Simulation summary

Q: What does DFT (PBEsol) give for the band of the bend of OH bonded to Si (mixed with the antisymmetric Si-O stretch of OH bonded to Si; 6 modes per cell) at the reacting site before the step O-H* + HfCl4 → O-HfCl3* + HCl on hydroxylated α-quartz SiO<sub>2</sub>(0001) with 9.7 geminal Si–OH per nm² (in-plane cell area of 1.4 nm²) (remark: such values missed their lab check in r2SCAN+rVV10)?
A: The harmonic wavenumber (intensity-weighted mean) is 1053 cm-1.